Task: estimate the r²SCAN result for CaCN₂ [R-3m] (at 300 K).
Answer: lattice thermal conductivity within one 100 nm grain (a) 12 W/(m K), lattice thermal conductivity within one 100 nm grain (b) 12 W/(m K) and lattice thermal conductivity within one 100 nm grain (c) 11 W/(m K)

Task: estimate the r²SCAN result for SrSi₇P₁₀ [P1] (at 600 K).
Answer: lattice thermal conductivity within one 100 nm grain (a) 1.1 W/(m K), lattice thermal conductivity within one 100 nm grain (b) 0.97 W/(m K) and lattice thermal conductivity within one 100 nm grain (c) 0.91 W/(m K)

Task: estimate the r2SCAN+U result for LiCrP₂O₇ [P2₁] (at 300 K).
Answer: lattice thermal conductivity within one 100 nm grain (a) 4.2 W/(m K), lattice thermal conductivity within one 100 nm grain (b) 3.4 W/(m K) and lattice thermal conductivity within one 100 nm grain (c) 3.4 W/(m K)

Q: What does r²SCAN give for MgSeO₄ [Cmcm] (at 300 K)?
A: The lattice thermal conductivity within one 100 nm grain (a) is 8.0 W/(m K), the lattice thermal conductivity within one 100 nm grain (b) is 5.3 W/(m K) and the lattice thermal conductivity within one 100 nm grain (c) is 5.7 W/(m K).

Task: estimate the r²SCAN result for SrCu₂O₃ [Cmmm] (at 600 K).
Answer: lattice thermal conductivity within one 100 nm grain (a) 4.9 W/(m K), lattice thermal conductivity within one 100 nm grain (b) 3.2 W/(m K) and lattice thermal conductivity within one 100 nm grain (c) 1.7 W/(m K)

Task: estimate the r2SCAN+rVV10 result for CdIn2Se4 [I-42m] (at 600 K).
Answer: lattice thermal conductivity within one 100 nm grain (a) 1.7 W/(m K), lattice thermal conductivity within one 100 nm grain (b) 1.7 W/(m K) and lattice thermal conductivity within one 100 nm grain (c) 1.1 W/(m K)

Q: What does r²SCAN give for KNaS [Pnma] (at 300 K)?
A: The lattice thermal conductivity within one 100 nm grain (a) is 1.5 W/(m K), the lattice thermal conductivity within one 100 nm grain (b) is 2.0 W/(m K) and the lattice thermal conductivity within one 100 nm grain (c) is 1.6 W/(m K).

Task: estimate the r²SCAN result for monoclinic CoGe [C2/m] (at 600 K) (remark: metallic, and in good metals electrons carry most of the heat; by r2SCAN, their part is 49 W/(m K) at 300 K; the lattice part leaves out scattering by electrons, so may be too high).
Answer: lattice thermal conductivity within one 100 nm grain (a) 1.6 W/(m K), lattice thermal conductivity within one 100 nm grain (b) 2.5 W/(m K) and lattice thermal conductivity within one 100 nm grain (c) 2.2 W/(m K)

Task: estimate the r²SCAN result for BaPt₂P₃ [P2₁/c] (at 600 K).
Answer: lattice thermal conductivity within one 100 nm grain (a) 1.1 W/(m K), lattice thermal conductivity within one 100 nm grain (b) 1.2 W/(m K) and lattice thermal conductivity within one 100 nm grain (c) 0.80 W/(m K)

Q: What does r²SCAN give for κ-Ga₂O₃ (at 300 K)?
A: The lattice thermal conductivity within one 100 nm grain (a) is 2.9 W/(m K), the lattice thermal conductivity within one 100 nm grain (b) is 2.4 W/(m K) and the lattice thermal conductivity within one 100 nm grain (c) is 1.9 W/(m K).

Q: What does r²SCAN give for BaSrHfZrO₆ [P2₁] (at 300 K)?
A: The lattice thermal conductivity within one 100 nm grain (a) is 2.0 W/(m K), the lattice thermal conductivity within one 100 nm grain (b) is 2.1 W/(m K) and the lattice thermal conductivity within one 100 nm grain (c) is 1.5 W/(m K).

Task: estimate the r2SCAN+U result for SrMo₂O₂(P₂O₇)₂ [P2₁/c] (at 300 K).
Answer: lattice thermal conductivity within one 100 nm grain (a) 1.3 W/(m K), lattice thermal conductivity within one 100 nm grain (b) 1.4 W/(m K) and lattice thermal conductivity within one 100 nm grain (c) 1.4 W/(m K)

Task: estimate the r2SCAN+rVV10 result for CrTeS₄ [P2/m] (at 300 K).
Answer: lattice thermal conductivity within one 100 nm grain (a) 7.8 W/(m K), lattice thermal conductivity within one 100 nm grain (b) 12 W/(m K) and lattice thermal conductivity within one 100 nm grain (c) 0.95 W/(m K)

Task: estimate the r2SCAN+U result for SrMn₃(P₂O₇)₂ [P2₁/c] (at 300 K).
Answer: lattice thermal conductivity within one 100 nm grain (a) 2.0 W/(m K), lattice thermal conductivity within one 100 nm grain (b) 1.8 W/(m K) and lattice thermal conductivity within one 100 nm grain (c) 2.0 W/(m K)

Q: What does r2SCAN+rVV10 give for MnPSe₃ [R-3] (at 600 K)?
A: The lattice thermal conductivity within one 100 nm grain (a) is 1.7 W/(m K), the lattice thermal conductivity within one 100 nm grain (b) is 1.7 W/(m K) and the lattice thermal conductivity within one 100 nm grain (c) is 0.35 W/(m K).

Task: estimate the r²SCAN result for Ca₂BiGaO₆ [P2₁/c] (at 600 K).
Answer: lattice thermal conductivity within one 100 nm grain (a) 1.9 W/(m K), lattice thermal conductivity within one 100 nm grain (b) 2.0 W/(m K) and lattice thermal conductivity within one 100 nm grain (c) 2.0 W/(m K)

Task: estimate the r²SCAN result for olivine-type Ca₂SiS₄ (at 600 K).
Answer: lattice thermal conductivity within one 100 nm grain (a) 1.1 W/(m K), lattice thermal conductivity within one 100 nm grain (b) 1.6 W/(m K) and lattice thermal conductivity within one 100 nm grain (c) 2.3 W/(m K)

Q: What does r²SCAN give for AlTaO₄ [P2₁/c] (at 600 K)?
A: The lattice thermal conductivity within one 100 nm grain (a) is 3.4 W/(m K), the lattice thermal conductivity within one 100 nm grain (b) is 3.5 W/(m K) and the lattice thermal conductivity within one 100 nm grain (c) is 4.7 W/(m K).

Q: What does r2SCAN+rVV10 give for Sr2ZnSbP [Cmc21] (at 600 K)?
A: The lattice thermal conductivity within one 100 nm grain (a) is 1.4 W/(m K), the lattice thermal conductivity within one 100 nm grain (b) is 0.61 W/(m K) and the lattice thermal conductivity within one 100 nm grain (c) is 0.73 W/(m K).

Task: estimate the r²SCAN result for matlockite-type SrBrF [P4/nmm] (at 300 K).
Answer: lattice thermal conductivity within one 100 nm grain (a) 2.9 W/(m K), lattice thermal conductivity within one 100 nm grain (b) 2.9 W/(m K) and lattice thermal conductivity within one 100 nm grain (c) 1.6 W/(m K)

Task: estimate the r2SCAN+rVV10 result for ZnAl₂Te₂Se₂ [P1] (at 300 K).
Answer: lattice thermal conductivity within one 100 nm grain (a) 3.4 W/(m K), lattice thermal conductivity within one 100 nm grain (b) 3.6 W/(m K) and lattice thermal conductivity within one 100 nm grain (c) 4.1 W/(m K)

Task: estimate the r2SCAN+rVV10 result for CoTeSe₂ [P2₁/m] (at 300 K) (remark: metallic, and in good metals electrons carry most of the heat; the lattice part leaves out scattering by electrons, so may be too high).
Answer: lattice thermal conductivity within one 100 nm grain (a) 1.1 W/(m K), lattice thermal conductivity within one 100 nm grain (b) 2.5 W/(m K) and lattice thermal conductivity within one 100 nm grain (c) 0.44 W/(m K)

Q: What does r²SCAN give for CaPtGeO6 [P-31c] (at 600 K)?
A: The lattice thermal conductivity within one 100 nm grain (a) is 4.7 W/(m K), the lattice thermal conductivity within one 100 nm grain (b) is 4.7 W/(m K) and the lattice thermal conductivity within one 100 nm grain (c) is 1.5 W/(m K).

Q: What does r²SCAN give for KScO₂ [R-3m] (at 300 K)?
A: The lattice thermal conductivity within one 100 nm grain (a) is 8.7 W/(m K), the lattice thermal conductivity within one 100 nm grain (b) is 8.7 W/(m K) and the lattice thermal conductivity within one 100 nm grain (c) is 4.7 W/(m K).